- tetragonal BiCaIO2 (space group No. 107), (100)-oriented surface, 4.0-Å-thick slab: r2SCAN meta-GGA E_vac − E_VBM 5.79 eV
- cubic AlCoMn2 (space group No. 216), Mn-site Ag (next to 4 Al and 4 Mn), Ag doping level: 25%: r2SCAN+rVV10 net spin magnetisation per cell 13.99 μB, largest atomic spin magnetic moment 3.745 μB
- Cu5Al (space group P-62m), (10-10) surface, 7.6 Å film: r2SCAN meta-GGA work function Φ 4.55 eV
- LaScO3 (space group P21/m): r2SCAN+rVV10 electron effective mass m* 0.76 mₑ
- HfPdTe4 (space group P-3m1): LDA (VWN) (remark: doubtful) near-Fermi-level density of states (DOS, window half-width ≈ 0.4 eV) 0.424 states/eV per atom
- Sc4AsSb2Bi (space group P2/m), neutral As-on-Bi antisite, 32-atom cell: r2SCAN meta-GGA mean radial displacement of the defect's first coordination shell (positive outward) -0.138 angstrom, greatest distance moved by any host atom 0.148 angstrom
- monoclinic C3Ge7Si2 (space group No. 8), neutral C monovacancy (site 3 of 3), pure-element reservoirs, 36-atom supercell: HSE06 hybrid DFT (remark: doubtful: it includes the strain energy of another functional's geometry) formation energy -0.36 eV
- tetragonal Pt3Rh (space group No. 139), (100)-oriented surface, 3.9-Å-thick slab: DFT (PBEsol) γ_surf 2.36 J/m2
- MgAuCu2 (space group I4/mmm), (100) surface, 5.8 Å film: r2SCAN+SOC (remark: doubtful: it includes the strain energy of another functional's geometry) γ_surf 1.31 J/m2
- monoclinic Cl4LiTl (space group No. 12), freestanding sheet, number of layers: 2: r2SCAN+D3(BJ) cleavage energy 0.20 J/m2
- orthorhombic La2OSe2 (space group No. 36): optPBE-vdW theoretical Eg^dir 2.153 eV
- rhombohedral Ag8Cu (space group No. 148), (0001)-oriented surface, 20.8-Å-thick slab: r2SCAN meta-GGA near-Fermi-level density of states (DOS, window half-width ≈ 0.2 eV) 0.268 states/eV per atom
- monoclinic BaO2Rb2 (space group No. 12), Ba-site Y, 1 out of 7: DFT (PBEsol) substitutional energy -3.48 eV
- tetragonal Ca6Se8Zr (space group No. 139), Se-site Br (6-fold site), 1 out of 16: HSE06 hybrid DFT theoretical largest energy gap near the Fermi level 2.546 eV, theoretical highest occupied to lowest unoccupied eigenvalue gap 0.000 eV
- ZrSn2PtSe8 (space group C2), sheet, 1 layer: r2SCAN meta-GGA electron effective mass m* 0.53 mₑ
- Ti8Zn (space group I4/mmm), (001) surface, 7.8 Å film: BEEF-vdW near-Fermi-level density of states (DOS, window half-width ≈ 0.2 eV) 1.382 states/eV per atom
- tetragonal CaNO2Ta (space group No. 140), (100)-oriented surface, 5.4-Å-thick slab: r2SCAN meta-GGA electron affinity 2.42 eV
- tetragonal CrO4Pd (space group No. 109), (110)-oriented surface, 6.7-Å-thick slab: MGGAC theoretical band-gap energy 0.24 eV
- monoclinic Hg3Se5Zn2 (space group No. 8): HSEsol theoretical largest energy gap near the Fermi level 0.256 eV, theoretical highest occupied to lowest unoccupied eigenvalue gap 0.256 eV
- monoclinic Al8N7P (space group No. 8), neutral N monovacancy (site 1 of 7), 32 atoms/cell: HSE06 hybrid DFT (remark: doubtful) theoretical largest energy gap near the Fermi level 0.444 eV
- tetragonal InIrRhTi (space group No. 119), In-site Mg, 1 out of 8: SCAN+rVV10 near-Fermi-level density of states (DOS, window half-width ≈ 0.4 eV) 0.287 states/eV per atom
- trigonal F6LiRbSn (space group No. 149), neutral H interstitial defect, 27 atoms/cell: N12 net spin magnetisation per cell 1 μB, largest atomic spin magnetic moment 0.365 μB
- triclinic CIn5N5Sc (space group No. 1), well-separated dopants: r2SCAN+rVV10 (remark: doubtful: it includes the strain energy of another functional's geometry) binding energy Eb of the defect pair (negative for attraction) -0.575 eV
- reidite (O4SiZr), Zr-site Ti, 1 out of 4: r2SCAN meta-GGA substitutional energy 2.46 eV
- Ge4Si (space group Cm): r2SCAN meta-GGA length of lattice vector a 13.18 angstrom, b 3.977 angstrom, lattice constant c 9.734 angstrom
- rock-salt SSc (space group No. 225), Sc-site Mg, 1 out of 16: AM05 (remark: doubtful: it includes the strain energy of another functional's geometry) substitutional energy 1.18 eV
- trigonal NTaW (space group No. 156), (11-20)-oriented surface, 4.6-Å-thick slab: TM theoretical band-gap energy 0.00 eV
- Pb2CdS3 (space group Immm), (100) surface, 6.0 Å film: r2SCAN meta-GGA γ_surf 0.75 J/m2
- CsZnInP2 (space group C2/m): HSE06 hybrid DFT ΔEf -0.41 eV atom⁻¹
- tetragonal As3BGa2 (space group No. 119), (100)-oriented surface, 3.8-Å-thick slab: HISS theoretical band-gap energy 2.12 eV
- tetragonal MoTaW2 (space group No. 99): EAM (force field) volume per atom 16.3 Å3/atom
- tetragonal Fe4Hf5Zn (space group No. 123): PET-OMat-S (machine-learned potential) (remark: without LO-TO splitting) top zone-centre optical mode 234 cm-1